Y₃Mg₃PdPt₂ (No. 189) by DFT-r2SCAN -> maximum ρλ over the transport axes 23.9 ×10⁻¹⁶ Ω m²